Simulation summary

According to r²SCAN, diffusion of nitrogen along the Σ3 (112)[1-10] symmetrical tilt grain boundary in face-centered cubic iridium (remark: this method missed its lab check) has a segregation energy from its most stable site in bulk Ir (negative if bound) of -0.64 eV.